Computed values

According to r²SCAN on r²SCAN+rVV10 geometries, a surface Cu atom (bonded to 9 Cu, and to Ge of the adsorbate; level with the adsorbate-free surface's top heavy atom) beside reacted Ge2H6 (split into Ge2H5 (on Cu) and H (on Cu)) on bare Cu(111) (coverage 1.14 per nm²) (remark: other products may be lower) has a Q_Bader of Cu (ground state) of -0.01 e and a Q_Bader of Cu (final state, incl. core-hole charge) of 0.49 e.